| Formula | Space group | System | Theory | Remark | Result |
|---|---|---|---|---|---|
| tetragonal Rb₂AsOF₅(1 0 0) | I4mm, #107 | slab thickness = 11.8 Å | HSE | - | computed direct band gap 5.400 eV |
| orthorhombic V₂MoGe₆(0 0 1) | C222, #21 | slab thickness = 13.2 Å | HSE | - | net magnetic moment μ 0.5 μB per atom |
| tetragonal Ta₂CrWN₂ | P4mm, #99 | - | DFT-LDA | - | atomic volume 11 Å³/atom |
| tetragonal Zr₃RuLiZn | I4/mmm, #139 | - | mBEEF | - | atomic volume 18 Å³/atom |
| ScCuSSe | C2/m | - | r²SCAN | - | conduction-band effective mass 0.97 m_e |
| L12 Fe₃Ga(3 1 1) | - | slab thickness = 5.4 Å | r2SCAN+rVV10 | - | work function φ 4.4 eV |
| orthorhombic CsMg₂Zn₂As₃ | Pmmm, #47 | neutral Mg monovacancy (V_Mg), calculated in a cell of 32 atoms | r²SCAN | - | average displacement of first-nearest-neighbor atoms away from the defect site -0.025 Å; maximum atomic displacement in the host lattice 0.197 Å |
| CuGeP2 | I-42d | - | HSE | doubtful: it includes the strain energy of another functional's geometry | E_form 0.0 eV/atom |
| rhombohedral LiGdS₂ | R-3m, #166 | - | GGA-PBEsol | - | net magnetic moment μ 1.8 μB per atom |
| In4GaAl3N8 | P3m1 | Sn substituting for Al (site 3 of 3), 1 in 9 | r²SCAN | - | substitution energy 3.8 eV |
| Mg3Se2Te | Cc | P substituting for Se (site 1 of 2), 1 in 16 | vdW-DF-cx | - | computed widest DOS gap near the Fermi level EF 1.871 eV; computed highest occupied to lowest unoccupied eigenvalue gap 0.125 eV |
| thortveitite-type Sc₂Si₂O₇ | - | Ni at the Sc position (Ni_Sc), on 1 of 6 sublattice sites | HSE | doubtful: the run may have ended in a false, metastable or unconverged electronic or spin state | computed widest DOS gap near the Fermi level EF 2.130 eV; computed highest occupied to lowest unoccupied eigenvalue gap 1.220 eV; net spin magnetization integrated over the cell 1 μ_B; maximum local spin moment 1.142 μ_B |
| orthorhombic BaMgF₄(0 1 0) | Cmcm, #63 | slab thickness = 21.6 Å | r²SCAN | - | surface energy γ 0.3 J/m² |
| tetragonal Sr₂ZnGa₄Al₃ | P-4m2, #115 | neutral Al-on-Ga antisite defect (Al_Ga) (site 1 of 3), calculated in a cell of 30 atoms | r²SCAN | - | average displacement of first-nearest-neighbor atoms away from the defect site 0.026 Å; maximum atomic displacement in the host lattice 0.062 Å |
| trigonal Ga₃Al₃N₄P₂ | P3m1, #156 | As at the N position (As_N) (site 3 of 4), on 1 of 12 sublattice sites | HSE | - | density of states within about 0.4 eV of the Fermi energy 0.019 states/eV per atom |
| monoclinic Sr₂PbB₃P₃O₁₅ | C2, #5 | - | MACE-MPA-0 (machine-learned potential) | - | atomic volume 12 Å³/atom |